Within r²SCAN+rVV10, a free-standing β-Ga2O3 (100) slab (C2/m phase) with 6 cation layers (1 indium in place of gallium per 35 Å² cell, second cation layer, clean surfaces, 2×1, Miller indices from a 12.2×3.0×5.8 Å cell) (remark: this method missed its lab check) is found to have an In segregation energy from the middle of the slab, negative values favourable of -0.065 eV per In.
Within r²SCAN+rVV10, a free-standing (101) slab of tetragonal (P42/nmc) HfO2 with 6 cation layers (Miller indices based on a 3.6 × 3.6 × 5.2 Å unit cell, unpassivated, 2 In_Hf + 1 V_O per 45 Å² cell, In in the surface cation layer) (remark: this method missed its lab check; includes the doped film's leaving its phase; the doped film is only metastable with the dopants in the middle; includes a rearrangement of a face with the dopants in the middle) is found to have an In segregation energy from the middle of the slab, negative values favourable of -1.097 eV per In.